Calculated properties

* zinc-blende BP (F-43m), (110) surface, 9.5 Å film: SCAN electron affinity (EA) 5.08 eV
* AsGa2InP2, (100)-cut slab, about 8 Å thick (on the ordered crystal's own axes): DFT (LDA) electron affinity (EA) 4.06 eV
* beta-zirconium nitride iodide, free-standing 2D crystal, 2 layers: PBE+D2 electron affinity (EA) 4.35 eV
* strontium titanium tin oxide Sr2TiSnO6 (I4/m), (100)-oriented surface, 11.3 Å film: DFT-PBEsol electron affinity (EA) 3.36 eV
* beryllium tin arsenide BeSnAs2 (R3m), (11-20)-oriented surface, 4.0 Å film: DFT-PBE electron affinity (EA) 4.37 eV
* rhombohedral bismuth telluride, free-standing 2D crystal, 1 layer: r²SCAN+D3(BJ) electron affinity (EA) 4.31 eV [experiment: Bi2Te3 (R-3m): electron affinity = 5.2 eV]
* BVS4 (I-4), (100) surface, 5.0 Å film: DFT-PBEsol electron affinity (EA) 5.45 eV
* TlBS3 (P21/c), (010) surface, 5.9 Å film: r²SCAN+rVV10 electron affinity (EA) 2.46 eV
* CdZnO2 (Pmn21), (100) surface, 8.5 Å film: PBEsol+D3(BJ) electron affinity (EA) 4.78 eV
* ZrSe3 (zirconium triselenide) (P2_1/m), free-standing 2D crystal, 1 layer: r²SCAN+rVV10 electron affinity (EA) 5.04 eV
* HfZrPtS6, neutral Hf-on-Pt antisite in a sheet, 36-atom cell: r²SCAN+rVV10 electron affinity (EA) 5.21 eV
* GeSiO4 (Pc), (010) surface, 7.1 Å film: DFT-PBEsol electron affinity (EA) 4.91 eV
* GeSb2SnTe5(010) slab (Cm), 12.4 Å film: DFT-r2SCAN electron affinity (EA) 3.99 eV
* CuPt-ordered GaAs0.5Sb0.5(11-20) slab (R3m), 4.2 Å film: DFT (LDA) electron affinity (EA) 3.91 eV
* Cd2AsBr (P3m1), (11-20) surface, 8.9 Å film: DFT-HSE06 electron affinity (EA) 3.97 eV
* ordered In0.25Ga0.75Se (Cm), free-standing 2D crystal, 2 layers: r²SCAN+rVV10 (remark: doubtful) electron affinity (EA) 3.92 eV